Simulation summary

amorphous InGaZnO4 of low density (5.53 g/cm³), O atom (bonded to 1 Ga and 2 Zn; 2.51 Å from the defect) at interstitial H (charge -1; as H on metal; nearest metals Zn at 1.8 Å, In at 1.9 Å, Zn at 2.5 Å, Ga at 2.8 Å and In at 3.1 Å); DFT-r2SCAN (remark: such values missed their lab check; a learned potential made the glass; usually not the lowest form at this charge); ¹⁷O NMR quadrupolar coupling parameter C_Q: 5.16 MHz; electric field gradient asymmetry parameter: 0.50